First-principles data

AgPt (P4/mmm) was studied in GGA-PBEsol, where its V/N equals 15.7 Å^3/atom. Within HSE06@PBE, a neutral Se monovacancy in GeSb<sub>2</sub>SeTe<sub>3</sub> (R3m) (biaxially strained by -1.5% in the (0001) plane (ordered-cell indices), supercell of 28 atoms) is found to have a computed E<sub>gap</sub> (HOMO-LUMO) of 0.104 eV. Within GGA-PBE, Ag<sub>3</sub>Pd (Pm-3m) (remark: doubtful) is found to have a mean density of states in a window of roughly ±0.2 eV centred on E<sub>F</sub> of 0.273 states/eV per atom. Pt<sub>2</sub>Pd (P-3m1) was studied in GGA-PBE, where its lattice parameter along the a axis equals 2.791 Å and its lattice parameter c equals 6.878 Å. Measurements on Sb2Te3 (rhombohedral, R-3m) find a formation enthalpy of -56.5 kJ/mol, or -0.117 eV/atom (298 K). Within PET-MAD-S 1.6 (machine-learned potential), diantimony tritelluride (Sb<sub>2</sub>Te<sub>3</sub>) (Immm) is found to have a formation energy per atom of 0.00 eV/atom. Within HSE06+D3(BJ)-ATM, Ti substituting for Nb (site 2 of 2) in LaYNb2O8 (C2) (1 in 4) is found to have a computed max. energy gap near E<sub>F</sub> of 4.325 eV and a computed E<sub>gap</sub> (HOMO-LUMO) of 0.324 eV. Within PBE+D3(BJ), a sheet of InGaSe2 (R3m) (2 layers) is found to have a cleavage energy of 0.31 J m-2. Within optB88-vdW, an isolated sheet of 2H-niobium(IV) sulfide (number of layers: 2) is found to have a cleavage energy of 0.47 J m-2. Within PBE+D3, a (0 1 0) slab of ordered Mg<sub>0.25</sub>Zn<sub>0.75</sub>S<sub>0.75</sub>Se<sub>0.25</sub> (Cm) (thickness t = 9.7 Å) is found to have an ionization potential of 6.13 eV. Within GGA-PBE, Fe substituting for Ni in RuNiAl2 (P4/mmm) (25% Fe) is found to have a mean density of states in a window of roughly ±0.4 eV centred on E<sub>F</sub> of 0.489 states/eV per atom. Within MACE-MPA-0+D3(BJ) (machine-learned potential), Sc<sub>5</sub>InN<sub>6</sub> (C2/m) (remark: without LO-TO splitting) is found to have a highest Γ-point phonon frequency of 629 1/cm. Within LDA, a (1 0 0) slab of TiMoC (I-4m2) (thickness t = 4.2 Å) is found to have an E<sub>vac</sub> − E<sub>F</sub> of 4.26 eV.